{"compound": "PbZnSSe", "space_group": "P3m1, #156", "method": "PET-OMat-S (machine-learned potential)", "lowest zone-center optical phonon frequency (negative if imaginary) [cm-1]": 27.61}